Simulation summary

We ran Boltzmann equation in PET-MAD, on a structure that the potential relaxed and DFT didn't on MgHf3Pt3CuSn3Sb (R3m) (temperature: 300) and found that its relative weight of the Wigner coherence term in κ_lat at room temperature (BTE with an ML interatomic potential) is 1.33 %, its proportion of heat-carrying phonon scattering due to 4-phonon interactions at room temperature (Peierls-Boltzmann equation, machine-learning force field) is 5.0 %, its thermal-conductivity-weighted median phonon mean free path at room temperature from the BTE with a machine-learning interatomic potential is 52.7 nm, its κ_lat (a axis, 300 K, MLIP-BTE) is 7.09 W/m-K, its lattice thermal conductivity κb at room temperature from BTE calculations with an ML potential is 7.09 W/m-K and its lattice thermal conductivity κL in the c direction at room temperature from the phonon BTE with a machine learning interatomic potential is 4.03 W/m-K. When NH3OF4 (P1, triclinic) is calculated with HSE06, the calculated Eg (direct) is 5.19 eV. When Ni7GeO12 (C2, monoclinic) is calculated with r²SCAN+DMFT at 600 K with no U on the anions, the photon energy at which an insulator's DMFT absorption coefficient reaches 5 μm⁻¹ is 0.7 eV, the DMFT solar absorptance of a 200 nm film is 94 %, the DMFT absorption coefficient at 633 nm is 20.7 per μm and the DMFT reflectance at 633 nm is 26 %. When tolbachite (CuCl2) is calculated with r²SCAN, the maximum phonon frequency ω_max at the Gamma point (no NAC) is 312 cm⁻¹, the strongest IR peak intensity normalized to the sum of all IR intensities is 68 %, the integrated intensity of the strongest infrared band is 170 km/mol per formula unit, the volume-normalised total infrared band strength is 3.68 km/mol per Å³ and the frequency of the most intense IR-active mode is 282 cm⁻¹. We ran r²SCAN on RaMnO3 (P63/mmc, hexagonal) and found that its rigidity modulus is 34 GPa and its Young's modulus E is 90 GPa. We ran r²SCAN on Rh3Zn2Al (Cmmm, orthorhombic) and found that its cell volume per atom is 13.2 Å³/atom. We ran GGA-PBEsol on Ca7Si16O39 (R3, rhombohedral) and found that its high-frequency relative permittivity is 2.39, its wavenumber of the lowest optical phonon at the Γ point is 46 cm⁻¹ and its highest phonon frequency at Γ with the non-analytical term correction is 1237 cm⁻¹. When HfGeO4 (100) (I41/amd, tetragonal) is calculated with r²SCAN, the ionisation energy is 7.55 eV. When CdSb2 (P41212, tetragonal) is calculated with r²SCANh, the calculated electronic band gap is 1.27 eV. We ran r²SCAN on Ga3SiAs3 (11-20) (R3, rhombohedral) and found that its specific surface energy is 0.89 J m-2. We ran r²SCAN, quasi-harmonic to first order on Ta4Os2C (Fd-3m, cubic) and found that its r2SCAN-calculated average linear thermal expansivity at room temperature is 5.8 10⁻⁶/K, its mean linear CTE (300–1000 K, r2SCAN) is 6.1 10⁻⁶/K, its average Grüneisen parameter at room temperature (r2SCAN) is 1.99 and its constant-volume thermal pressure coefficient at room temperature from the r2SCAN functional is 4.99 MPa/K. We ran phonons alone in PBEsol, with the spins held in order, at 300 K on MnCu7 (Fm-3m, cubic) and found that its phonon contribution to the electrical resistivity at room temperature is 8.49 micro-ohm cm and its phonon-limited electron mean free path at room temperature is 15.5 nm. When Ca3LaTi4N8 (Cmm2, orthorhombic) is calculated with r²SCAN, the cell volume per atom is 13.4 Å³/atom. We ran r²SCAN with the gap of HSE06, with independent particles on ReGaSi (P4/nmm, tetragonal) and found that its extinction coefficient κ of the film at a wavelength of 365 nm is 1.90 and its refractive index n of the film at 365 nm is 4.81. When ReRu2Al3Ge2 (104) (P4mm, tetragonal) is calculated with r²SCAN, the specific surface energy is 2.07 J m-2. When Mn4Al3As3TeSe3 (Pmn21, orthorhombic) is calculated with r²SCAN+U, the max. atomic moment is 4.38 μB, the net magnetization is 0.00 T and the energy of the lowest non-ferromagnetic order relative to the ferromagnetic state is -67 meV per magnetic atom.